Computed values

Ta₂NiO₆ (space group P4₂/mnm), Sn_{Ta} center, on 1 of 8 sublattice sites by DFT-r2SCAN => ΔE_sub 6.1 eV
ordered Cs₀.₅Rb₀.₅VN₂ (space group F4̄3m) by vdW-DF-cx => me* 0.21 mₑ